Computed values

We ran r2SCAN-D4/SMD//B3LYP-D4 on the Ge-H cleavage reaction between F⁻(aq) and the Ge(SiH3)2(OH)-H cluster model of SiGe (explicit solvation by 3 further H2O, 1 mol dm⁻³ etchant, by an associative mechanism) (remark: this method missed its lab check) and found that its Gibbs energy change ΔG for forming the prereaction complex from the separated reactants at 25 °C is 20.3 kJ mol⁻¹, its ΔG of the adduct intermediate with respect to the separate reactants at 25 °C is 41.3 kJ mol⁻¹, its ΔG(TS2) vs. separated reactants (Ge-H breaks, 2 H transfers, 25 °C) is 121.8 kJ mol⁻¹ and its free energy of the product complex with respect to the isolated reactants at 25 °C is 24.5 kJ mol⁻¹.
When aqueous Si-Si bond oxidation by H2O2 with added HCl in the SiH2(SiH3)-SiH3 cluster used to model silicon (concerted oxidation pathway, 3 extra explicit waters, 1 mol L⁻¹ pre-associated etchant) is calculated with PBE0-D3(BJ)/SMD//B3LYP-D4 (remark: this method missed its lab check), the Gibbs energy change ΔG for forming the prereaction complex from the separated reactants at 25 °C is 29.4 kJ mol⁻¹, the Gibbs energy of the transition state relative to the separated reactants (2 Si-O bonds form, Si-Si breaks, O-O breaks and H transfer, 25 °C) is 126.0 kJ/mol and the free energy of the product complex with respect to the isolated reactants at 25 °C is -443.6 kJ mol⁻¹.
When the aqueous cleavage of the Sn-O bond of Sn(OH)3-OGa(OH)2(H2O) (a cluster model of an oxide of In, Ga, Zn or Sn, such as IGZO or ITO) by H3PO4 (3 extra explicit H2O, [etchant] = 1 M, incoming ligand coordinates to the metal first) is calculated with r2SCAN-D4/SMD//B3LYP-D4 (remark: this method missed its lab check; includes the metal's uptake of water; the metal may hold too few waters; forms with a further bridge, which can be much lower, were left out), the Gibbs energy change ΔG for forming the prereaction complex from the separated reactants at 25 °C is -50.0 kJ mol⁻¹, the ΔG‡(TS1) vs. separated reactants (Sn–O formation, 25 °C) is -47.0 kJ mol⁻¹, the ΔG(INT1) at 25 °C relative to separated reactants (scissile bond intact, incoming non-water ligand coordinated to the metal) is -70.4 kJ mol⁻¹, the Gibbs free energy change from the isolated reactants to the second transition state (involving 2 H transfers) at 25 °C is -73.3 kJ mol⁻¹, the ΔG(separated reactants → Int2) at 25 °C, with the bond still intact and a new ligand other than water on the metal is -106.9 kJ mol⁻¹ and the Gibbs energy ΔG of transition state 3 (tin–oxygen bond formation) at 25 °C with respect to the reactants at infinite separation is -80.7 kJ mol⁻¹.
When the wet-etch step in which aqueous Cl⁻ breaks the Ga-N bond of the GaN cluster model Ga(OH)2(H2O)-NHGa(OH)2(H2O) (3 extra explicit H2O, [etchant] = 1 M, incoming ligand coordinates to the metal first) is calculated with LC-ωPBE-D3(BJ)/SMD//B3LYP-D4 (remark: this method missed its lab check; includes the metal's uptake of water; the metal may hold too few waters; forms with a further bridge, which can be much lower, were left out), the Gibbs energy change ΔG for forming the prereaction complex from the separated reactants at 25 °C is 0.4 kJ mol⁻¹, the free energy at 25 °C of the intermediate with the bond unbroken and a new non-aqua ligand on the metal centre, relative to the isolated reactants is -9.9 kJ mol⁻¹, the Gibbs energy of the Ga–N cleavage transition state (TS2) at 25 °C measured from the reactants at infinite separation is 47.7 kJ mol⁻¹ and the free energy of the product complex with respect to the isolated reactants at 25 °C is -25.5 kJ mol⁻¹.
We ran ωB97M-V/C-PCM//B3LYP-D4 on the aqueous cleavage of the Si-C bond of Si(CH2SiH3)(OH)2-CH2SiH3 (a cluster model of SiC or SiCO) by OH⁻ (3 further explicit waters, etchant at 1 mol/L, associative path) (remark: this method missed its lab check) and found that its Gibbs energy change ΔG for forming the prereaction complex from the separated reactants at 25 °C is -7.8 kJ mol⁻¹, its ΔG‡(TS1) vs. separated reactants (Si–O formation, 25 °C) is 52.1 kJ mol⁻¹, its ΔG of the adduct intermediate with respect to the separate reactants at 25 °C is 38.3 kJ mol⁻¹, its ΔG(isolated reactants → transition state 2) for Si–C cleavage accompanied by H transfer at 25 °C is 91.5 kJ mol⁻¹ and its free energy of the product complex with respect to the isolated reactants at 25 °C is -88.2 kJ mol⁻¹.
When the Si-Si cleavage reaction between F⁻(aq) and the Si(OH)3-SiH3 cluster model of silicon (explicit solvation by 6 further H2O, 1 mol dm⁻³ etchant, by an associative mechanism) is calculated with r2SCAN-D4/SMD//B3LYP-D4 (remark: this method missed its lab check), the Gibbs energy change ΔG for forming the prereaction complex from the separated reactants at 25 °C is -5.1 kJ mol⁻¹, the ΔG‡(TS1) vs. separated reactants (Si–F formation, 25 °C) is 27.1 kJ mol⁻¹, the Gibbs free energy of the first intermediate (adduct) relative to the separated reactants at 25 °C is 16.9 kJ mol⁻¹, the ΔG‡ of TS2 (Si–Si scission, 25 °C) measured from the separated reactants is 43.9 kJ mol⁻¹, the ΔG of the second intermediate vs. separated reactants (bond broken, new group bound to the center, 25 °C) is 7.8 kJ mol⁻¹ and the Gibbs free energy of TS3 (H transfer) relative to the separated reactants at 25 °C is 1.8 kJ mol⁻¹.
We ran ωB97M-V/SMD//B3LYP-D4 on H3PO4-mediated Al–O bond scission in the Al2O3 model cluster Al(OH)2(H2O)-OAl(OH)2(H2O) in water (3 extra explicit H2O, [etchant] = 1 M, incoming ligand coordinates to the metal first) (remark: this method missed its lab check; includes the metal's uptake of water; the metal may hold too few waters; forms with a further bridge, which can be much lower, were left out) and found that its Gibbs energy change ΔG for forming the prereaction complex from the separated reactants at 25 °C is -14.5 kJ mol⁻¹, its ΔG‡(TS1) vs. separated reactants (Al–O formation, 25 °C) is 10.1 kJ mol⁻¹, its free energy at 25 °C of the intermediate with the bond unbroken and a new non-aqua ligand on the metal centre, relative to the isolated reactants is -60.3 kJ mol⁻¹, its Gibbs energy of the Al–O cleavage transition state (TS2) at 25 °C measured from the reactants at infinite separation is -8.6 kJ mol⁻¹ and its free energy of the product complex with respect to the isolated reactants at 25 °C is -33.2 kJ mol⁻¹.
We ran PBE0-D3(BJ)/SMD//B3LYP-D4 on the aqueous cleavage of the Sn-O bond of Sn(CH3)(OH)2-OSn(OH)2CH3 (a cluster model of a tin-oxo resist) by HF (3 further explicit waters, etchant at 1 mol/L, a path on which the metal first binds the new group) (remark: this method missed its lab check; includes the metal's uptake of water; the metal may hold too few waters; forms with a further bridge, which can be much lower, were left out) and found that its Gibbs energy change ΔG for forming the prereaction complex from the separated reactants at 25 °C is -6.0 kJ mol⁻¹, its ΔG‡(TS1) vs. separated reactants (Sn–F formation, 25 °C) is -3.0 kJ mol⁻¹, its ΔG(INT1) at 25 °C relative to separated reactants (scissile bond intact, incoming non-water ligand coordinated to the metal) is -32.3 kJ mol⁻¹, its Gibbs free energy change from the isolated reactants to the second transition state (involving 2 H transfers) at 25 °C is 1.6 kJ mol⁻¹, its ΔG(separated reactants → Int2) at 25 °C, with the bond still intact and a new ligand other than water on the metal is -36.1 kJ mol⁻¹ and its ΔG(TS3, 3 H transfers) vs. separated reactants at 25 °C is -0.9 kJ mol⁻¹.
When the aqueous cleavage of the Si-H bond of Si(BH3⁻)(SiH3)(OH)-H (a cluster model of silicon with boron) by OH⁻ (explicit solvation by 3 further H2O, 1 mol dm⁻³ etchant, by an associative mechanism) is calculated with ωB97M-V/SMD//B3LYP-D4 (remark: this method missed its lab check; continuum solvation is poor at so high a charge), the Gibbs energy change ΔG for forming the prereaction complex from the separated reactants at 25 °C is 20.8 kJ mol⁻¹, the ΔG‡(TS1) vs. separated reactants (Si–O formation, 25 °C) is 68.7 kJ mol⁻¹, the Gibbs free energy of the first intermediate (adduct) relative to the separated reactants at 25 °C is 64.1 kJ mol⁻¹, the Gibbs energy of the Si–H cleavage transition state (TS2) at 25 °C measured from the reactants at infinite separation is 76.0 kJ mol⁻¹, the ΔG of the second intermediate vs. separated reactants (bond broken, new group bound to the center, 25 °C) is 31.9 kJ mol⁻¹ and the Gibbs free energy of TS3 (H transfer) relative to the separated reactants at 25 °C is 39.1 kJ mol⁻¹.
We ran PBE0-D3(BJ)/SMD//B3LYP-D4 on the wet-chemical oxidation of the silicon–germanium bond in Si(OH)3–GeH3 (SiGe cluster model) by aqueous peracetic acid (3 more waters included explicitly, 1 mol dm⁻³ etchant, oxidation proceeds stepwise) (remark: this method missed its lab check) and found that its Gibbs energy change ΔG for forming the prereaction complex from the separated reactants at 25 °C is 17.6 kJ mol⁻¹, its G(TS1) − G(separated reactants) for Si–O bond formation with H transfer at 25 °C is 82.2 kJ mol⁻¹, its Gibbs free energy of the first intermediate (adduct) relative to the separated reactants at 25 °C is 60.6 kJ mol⁻¹, its Gibbs free energy of the second intermediate (adduct) relative to the separated reactants at 25 °C is 45.4 kJ mol⁻¹, its Gibbs energy of the third transition state relative to the separated reactants (Ge-O forms, Si-Ge breaks, O-O breaks and H transfer, 25 °C) is 60.4 kJ/mol and its free energy of the product complex with respect to the isolated reactants at 25 °C is -448.9 kJ mol⁻¹.
When the Ge-H oxidation step for SiGe in aqueous PAA (peracetic acid) modeled with the GeH(SiH3)2-H cluster (one-step oxidation pathway at c_etchant = 1 M, model with 3 additional explicit H₂O) is calculated with r2SCAN-D4/SMD//B3LYP-D4 (remark: this method missed its lab check), the Gibbs energy change ΔG for forming the prereaction complex from the separated reactants at 25 °C is 25.1 kJ mol⁻¹, the GTS − ΣG(isolated reactants) (25 °C, Ge-O and H-O formed, Ge-H and O-O cleaved, 2 H transferred) is 69.3 kJ mol⁻¹ and the free energy of the product complex with respect to the isolated reactants at 25 °C is -326.2 kJ mol⁻¹.
We ran r2SCAN-D4/SMD//B3LYP-D4 on the aqueous cleavage of the Si-O bond of Si(OPO(OH)2)(OSiH3)2-OSiH3 (a cluster model of SiO2) by acid hydrolysis with H3O⁺ (explicit solvation by 3 further H2O, 1 mol dm⁻³ etchant, by an associative mechanism) (remark: this method missed its lab check; probably too high, as the hydronium must stay beside the bond) and found that its Gibbs energy change ΔG for forming the prereaction complex from the separated reactants at 25 °C is -1.2 kJ mol⁻¹, its ΔG‡(TS1) vs. separated reactants (Si–O formation, 25 °C) is 55.7 kJ mol⁻¹, its Gibbs free energy of the first intermediate (adduct) relative to the separated reactants at 25 °C is 49.3 kJ mol⁻¹, its Gibbs free energy of the second transition state (H transfer) relative to the separated reactants at 25 °C is 59.8 kJ mol⁻¹, its Gibbs free energy of the second intermediate (adduct) relative to the separated reactants at 25 °C is 61.2 kJ mol⁻¹ and its ΔG(TS3, Si–O cleavage + H transfer) vs. separated reactants at 25 °C is 60.1 kJ mol⁻¹.
We ran LC-ωPBE-D3(BJ)/SMD//B3LYP-D4 on the wet chemical oxidation of the Si-Si bond in silicon (cluster model Si(OH)2F-SiH3) by aqueous HO2⁻ (3 more waters included explicitly, 1 mol dm⁻³ etchant, oxidation proceeds stepwise) (remark: this method missed its lab check) and found that its Gibbs energy change ΔG for forming the prereaction complex from the separated reactants at 25 °C is -23.3 kJ mol⁻¹, its ΔG‡(TS1) vs. separated reactants (Si–O formation, 25 °C) is 7.3 kJ mol⁻¹, its ΔG of the adduct intermediate with respect to the separate reactants at 25 °C is -22.8 kJ mol⁻¹, its Gibbs free energy of TS2 (Si–O formation, Si–Si and O–O cleavage, H transfer) relative to the separated reactants at 25 °C is 32.9 kJ mol⁻¹ and its free energy of the product complex with respect to the isolated reactants at 25 °C is -554.8 kJ mol⁻¹.
When the acidic hydrolysis of Si(SiH3)3–Br (a cluster model for Si after halogen-based etching) at its Si–Br bond by H3O⁺ in water (explicit solvation by 3 further H2O, 1 mol dm⁻³ etchant, by an associative mechanism) is calculated with PBE0-D3(BJ)/SMD//B3LYP-D4 (remark: this method missed its lab check; a structure keeps a stray imaginary mode; probably too high, as the hydronium must stay beside the bond), the Gibbs energy change ΔG for forming the prereaction complex from the separated reactants at 25 °C is 32.1 kJ mol⁻¹.
When the aqueous cleavage of the Si-Si bond of SiH2(SiH3)-SiH3 (a cluster model of silicon) by water (helped by F⁻) (3 further explicit waters, etchant at 1 mol/L, direct path with no adduct) is calculated with r2SCAN-D4/SMD//B3LYP-D4 (remark: this method missed its lab check), the Gibbs energy change ΔG for forming the prereaction complex from the separated reactants at 25 °C is 29.3 kJ mol⁻¹, the Gibbs free energy change from the separated reactants to the bond-cleaved intermediate bearing a new group on the central atom at 25 °C is 93.1 kJ mol⁻¹, the Gibbs free energy of the second transition state (H transfer) relative to the separated reactants at 25 °C is 88.9 kJ mol⁻¹ and the free energy of the product complex with respect to the isolated reactants at 25 °C is -33.9 kJ mol⁻¹.
We ran LC-ωPBE-D3(BJ)/SMD//B3LYP-D4 on the Si–N bond-breaking reaction between H2PO4⁻ and a cluster mimicking silicon nitride (Si(NHSiH3)2(OH)-NHSiH3) under aqueous conditions (explicit solvation by 3 further H2O, 1 mol dm⁻³ etchant, by an associative mechanism) (remark: this method missed its lab check) and found that its Gibbs energy change ΔG for forming the prereaction complex from the separated reactants at 25 °C is 11.2 kJ mol⁻¹, its G(TS1) − G(separated reactants) for Si–O bond formation with H transfer at 25 °C is 50.3 kJ mol⁻¹, its Gibbs free energy of the first intermediate (adduct) relative to the separated reactants at 25 °C is 31.0 kJ mol⁻¹, its Gibbs free energy of the second intermediate (adduct) relative to the separated reactants at 25 °C is 18.0 kJ mol⁻¹, its Gibbs energy of the Si–N cleavage transition state (TS2) at 25 °C measured from the reactants at infinite separation is 29.3 kJ mol⁻¹ and its free energy of the product complex with respect to the isolated reactants at 25 °C is -31.8 kJ mol⁻¹.
When the aqueous cleavage of the Ga-N bond of [Ga(OH)3-NH2]⁻ (a cluster model of GaN in an alkali) by F⁻ (3 further explicit waters, etchant at 1 mol/L, a path on which the metal first binds the new group) is calculated with PBE0-D3(BJ)/SMD//B3LYP-D4 (remark: this method missed its lab check; continuum solvation is poor at so high a charge; includes the metal's uptake of water; the metal may hold too few waters), the Gibbs energy change ΔG for forming the prereaction complex from the separated reactants at 25 °C is 10.7 kJ mol⁻¹, the ΔG‡(TS1) vs. separated reactants (Ga–F formation, 25 °C) is 43.6 kJ mol⁻¹, the free energy at 25 °C of the intermediate with the bond unbroken and a new non-aqua ligand on the metal centre, relative to the isolated reactants is 27.6 kJ mol⁻¹, the Gibbs energy of the Ga–N cleavage transition state (TS2) at 25 °C measured from the reactants at infinite separation is 37.6 kJ mol⁻¹ and the free energy of the product complex with respect to the isolated reactants at 25 °C is 18.3 kJ mol⁻¹.
We ran r2SCAN-D4/SMD//B3LYP-D4 on the aqueous cleavage of the Sn-O bond of Sn(CH3)(OH)2-OSn(OH)2CH3 (a cluster model of a tin-oxo resist) by HF2⁻ (3 extra explicit H2O, [etchant] = 1 M, incoming ligand coordinates to the metal first) (remark: this method missed its lab check; includes the metal's uptake of water; the metal may hold too few waters; forms with a further bridge, which can be much lower, were left out) and found that its Gibbs energy change ΔG for forming the prereaction complex from the separated reactants at 25 °C is -0.9 kJ mol⁻¹, its ΔG(INT1) at 25 °C relative to separated reactants (scissile bond intact, incoming non-water ligand coordinated to the metal) is -37.0 kJ mol⁻¹, its Gibbs free energy of TS2 (Sn–F bond formation) relative to the separated reactants at 25 °C is -11.8 kJ mol⁻¹, its ΔG(separated reactants → Int2) at 25 °C, with the bond still intact and a new ligand other than water on the metal is -60.5 kJ mol⁻¹, its ΔG(TS3, 2 H transfers) vs. separated reactants at 25 °C is -42.0 kJ mol⁻¹ and its relative Gibbs energy of IM3 (bond unbroken, new non-aqua ligand on the metal center, separated reactants = 0, 25 °C) is -60.0 kJ mol⁻¹.
When aqueous-phase Si–N bond cleavage by H2O in the silicon nitride model cluster SiF3-NHSiH3 (associative mechanism, in pure water, 3 extra water molecules treated explicitly) is calculated with PBE0-D3(BJ)/SMD//B3LYP-D4 (remark: this method missed its lab check), the Gibbs energy change ΔG for forming the prereaction complex from the separated reactants at 25 °C is 16.9 kJ mol⁻¹, the ΔG‡(TS1) vs. separated reactants (Si–O formation, 25 °C) is 29.3 kJ mol⁻¹, the Gibbs free energy of the first intermediate (adduct) relative to the separated reactants at 25 °C is 4.3 kJ mol⁻¹, the Gibbs free energy of the second intermediate (adduct) relative to the separated reactants at 25 °C is 9.9 kJ mol⁻¹, the Gibbs free energy of TS3 (H transfer) relative to the separated reactants at 25 °C is 8.2 kJ mol⁻¹ and the Gibbs free energy of the third intermediate (adduct) relative to the separated reactants at 25 °C is -16.9 kJ mol⁻¹.
When the aqueous cleavage of the Si-O bond of Si(OH)3-OSi(OH)3 (a cluster model of SiO2) by acid hydrolysis with H3O⁺ (3 further explicit waters, etchant at 1 mol/L, associative path) is calculated with DLPNO-CCSD(T)/CBS//B3LYP-D4 plus ωB97M-V/SMD solvation (remark: this method missed its lab check; probably too high, as the hydronium must stay beside the bond), the Gibbs energy change ΔG for forming the prereaction complex from the separated reactants at 25 °C is 27.1 kJ mol⁻¹, the G(TS1) − G(separated reactants) for Si–O bond formation with H transfer at 25 °C is 93.8 kJ mol⁻¹, the ΔG of the adduct intermediate with respect to the separate reactants at 25 °C is 86.6 kJ mol⁻¹, the Gibbs free energy ΔG at 25 °C of the second transition state, in which the Si–O bond breaks and H is transferred, referenced to infinitely separated reactants is 94.7 kJ mol⁻¹ and the free energy of the product complex with respect to the isolated reactants at 25 °C is 52.7 kJ mol⁻¹.
We ran PBE0-D3(BJ)/SMD//B3LYP-D4 on Si–Si bond scission by HF2⁻ in water for the silicon model cluster SiH2(OH)–SiF3 (explicit solvation by 3 further H2O, 1 mol dm⁻³ etchant, by an associative mechanism) (remark: this method missed its lab check) and found that its Gibbs energy change ΔG for forming the prereaction complex from the separated reactants at 25 °C is 13.6 kJ mol⁻¹, its ΔG‡(TS1) vs. separated reactants (Si–F formation, 25 °C) is 25.9 kJ mol⁻¹, its Gibbs free energy of the first intermediate (adduct) relative to the separated reactants at 25 °C is 6.2 kJ mol⁻¹, its ΔG‡ of TS2 (Si–Si scission, 25 °C) measured from the separated reactants is 18.2 kJ mol⁻¹, its ΔG of the second intermediate vs. separated reactants (bond broken, new group bound to the center, 25 °C) is 14.6 kJ mol⁻¹ and its TS3 free energy relative to the reactants at infinite separation (Si-F bond-forming step with H transfer, T = 25 °C) is 33.5 kJ mol⁻¹.
When the aqueous cleavage of the B-O bond of [B(OH)2F-OSiH3]⁻ (a cluster model of borosilicate glass) by water (3 further explicit waters, in pure water, dissociative path) is calculated with LC-ωPBE-D3(BJ)/SMD//B3LYP-D4 (remark: this method missed its lab check), the Gibbs energy change ΔG for forming the prereaction complex from the separated reactants at 25 °C is 13.0 kJ mol⁻¹, the Gibbs energy of the first transition state relative to the separated reactants (B-O breaks, 25 °C) is 72.1 kJ/mol, the ΔG of INT relative to isolated reactants at 25 °C (bond broken, vacated site empty) is 45.8 kJ mol⁻¹, the Gibbs free energy of TS2 (B–O bond formation) relative to the separated reactants at 25 °C is 68.7 kJ mol⁻¹ and the free energy of the product complex with respect to the isolated reactants at 25 °C is 19.8 kJ mol⁻¹.
When Si–N bond scission by HF in water for the SiH(NH2)2–NHSiH3 cluster model of H-rich SiN_x or polysilazane (explicit solvation by 3 further H2O, 1 mol dm⁻³ etchant, by an associative mechanism) is calculated with DLPNO-CCSD(T)/CBS//B3LYP-D4 plus ωB97M-V/SMD solvation (remark: this method missed its lab check), the Gibbs energy change ΔG for forming the prereaction complex from the separated reactants at 25 °C is 13.0 kJ mol⁻¹, the ΔG‡(TS1) vs. separated reactants (Si–F formation, 25 °C) is 19.4 kJ mol⁻¹, the Gibbs free energy of the first intermediate (adduct) relative to the separated reactants at 25 °C is -48.7 kJ mol⁻¹, the Gibbs free energy of the second intermediate (adduct) relative to the separated reactants at 25 °C is 2.7 kJ mol⁻¹, the TS3 free energy relative to the reactants at infinite separation (Si-O bond-forming step with H transfer, T = 25 °C) is 19.0 kJ mol⁻¹ and the Gibbs free energy of the third intermediate (adduct) relative to the separated reactants at 25 °C is -61.2 kJ mol⁻¹.
When the oxidation of the Si-Si bond in the SiGeSn cluster model Si(SiH3)(SnH3)(OH)-SiH3 by aqueous H2O2 (one-step oxidation pathway at c_etchant = 1 M, model with 3 additional explicit H₂O) is calculated with PBE0-D3(BJ)/SMD//B3LYP-D4 (remark: this method missed its lab check), the Gibbs energy change ΔG for forming the prereaction complex from the separated reactants at 25 °C is 14.9 kJ mol⁻¹, the Gibbs energy of the transition state relative to the separated reactants (2 Si-O bonds form, Si-Si breaks, O-O breaks and 4 H transfers, 25 °C) is 118.3 kJ/mol and the free energy of the product complex with respect to the isolated reactants at 25 °C is -475.3 kJ mol⁻¹.